formula, space group, case, functional, remark, result
L11 PtPd, -, -, PBE, -, density of states within about 0.2 eV of the Fermi level 1.946 states/eV per atom; mean Fermi velocity 3.305 10⁵ m/s
C54 titanium disilicide, "Fddd, no. 70", "(100) surface, slab thickness = 4.8 Å", PBE, -, density of states within about 0.2 eV of the Fermi level 0.620 states/eV per atom
B32 LiZn, -, "(111) surface, slab thickness = 10.5 Å", PBEsol, -, density of states within about 0.2 eV of the Fermi level 0.501 states/eV per atom
TiNiSi4, R-3m, "(11-20) surface, 9.1 Å film", r²SCAN, -, density of states within about 0.2 eV of the Fermi level 0.379 states/eV per atom
CoNi2Cu, P4mm, -, PBE, -, density of states within about 0.2 eV of the Fermi level 1.100 states/eV per atom; mean Fermi velocity 2.587 10⁵ m/s; spin polarisation near the Fermi level -65.87 %; largest spin moment on one atom 1.704 μB
Co2PtPd intermetallic, "Pmmm, no. 47", "(110) surface, slab thickness = 6.5 Å", PBE, -, density of states within about 0.2 eV of the Fermi level 1.157 states/eV per atom; spin polarisation near the Fermi level -73.88 %; largest spin moment on one atom 2.014 μB
In (indium metal), -, "(0001)-oriented slab, thickness ≈ 8 Å, Ag substituted for the outermost In", r²SCAN, -, density of states within about 0.2 eV of the Fermi level 0.346 states/eV per atom
orthorhombic tungsten(IV) telluride, -, "free-standing 2D crystal, 1-layer", LDA, -, density of states within about 0.2 eV of the Fermi level 0.164 states/eV per atom
NbWCr2N2, P4/nmm, "(100) surface, 9.0 Å film", PBE, doubtful, density of states within about 0.2 eV of the Fermi level 0.684 states/eV per atom
titanium gallium antimonide (TiGaSb), "Fdd2, no. 43", "(100) surface, slab thickness = 7.9 Å", rev-vdW-DF2, -, density of states within about 0.2 eV of the Fermi level 0.847 states/eV per atom
hexagonal close-packed aluminium, -, "(10-10) surface, slab thickness = 7.4 Å", revPBE+D3(BJ), doubtful, density of states within about 0.2 eV of the Fermi level 0.454 states/eV per atom
TiS (titanium monosulphide), -, "(11-20)-oriented slab, thickness ≈ 8 Å, O substituted for the outermost S", LDA, doubtful, density of states within about 0.2 eV of the Fermi level 0.529 states/eV per atom